First-principles data

Calculations on HgO6Sc2Si (space group P-1) with r2SCAN+rVV10 yield a net magnetic moment μ of 0.00 μ_B/atom.
With DFT (r2SCAN), we obtain for Cu3Nb2V5 (space group Pmma) a density of 7.53 g/cm3, an E_hull (compound itself excluded from the hull) of 42 meV atom⁻¹, a cohesive energy per atom of 4.79 eV per atom and a DOS at the Fermi level of 1.10 per eV per atom.
Calculations on Na3CrF5 (space group Cm) with r2SCANh yield a heat of formation of -2.92 eV per atom.
Experimentally, Ru (P63/mmc) has a density of 12.37 g/cm³ (hcp) and a cohesive energy of 651 kJ/mol (enthalpy of atomization at 298 K). With DFT (r2SCAN), we obtain for hexagonal close-packed Ru a density of 12.44 g/cm3, a cohesive energy per atom of 6.30 eV per atom and a DOS at the Fermi level of 0.773 per eV per atom.
Calculations on Fe2GaO6V (space group R3) (transition: Curie) with r2SCAN+U fit to orders yield a TC^MFA (total-energy mapping) of 506 K, a Curie-Weiss temperature from energy mapping of -313 K, a spin-wave bandwidth (total-energy mapping method) of 187 meV and a Dsw (energy-mapping method) of 125 meV Å².
Calculations on As4Ca4Hf (space group Pnma) with DFT (r2SCAN) yield a net magnetic moment μ of 0.00 μ_B/atom.
With r2SCAN+rVV10, we obtain for PdS2Ti (space group C2/m) a volume per atom of 16.5 Å3/atom.
With DFT (r2SCAN), we obtain for MgN2O2Zr2 (space group F-43m) a theoretical bandgap of 2.61 eV.
With DFT (r2SCAN), we obtain for a (211)-oriented tetragonal BMn2 surface (space group I4/mcm) an E_vac − EF of 4.65 eV.
With r2SCAN+rVV10, we obtain for K21Sm5Th3Sb16 (space group R3) (remark: 4f moments left out) a net magnetic moment μ of 0.00 μ_B/atom.
With DFT (PBEsol), we obtain for Be2Ca2LuSi3 (space group Cmcm) a volume per atom of 18.8 Å3/atom.
With r2SCAN+rVV10, we obtain for a (111)-oriented BrCl4P surface (space group P4/nmm) a surface energy of 0.17 J m⁻².